LiLaIn₆ [P4/mmm], neutral antisite La on the Li sublattice (LaLi), 32-atom cell
functional: PBEsol
D(E) averaged from about 0.4 eV below to about 0.4 eV above EF: 0.487 states/eV per atom

Sn₄HfGe₃N₈ [Pm]
functional: LDA
hole effective mass (harmonic mean over directions): 0.503 m0
mixing energy relative to SnGeN₂ and SnHfN₂ in the Ima2 structure: 2.099 meV/atom

Al₃As₂P [Cmc2₁]
functional: PBE
compression modulus: 72 GPa

SnGe₂O₆ [C2]
functional: PBEsol
a-axis length: 9.111 Å
lattice parameter b: 4.940 Å
cell length c: 5.872 Å
crystallographic density Dx: 4.524 g cm⁻³
conventional-cell β: 90.09 degrees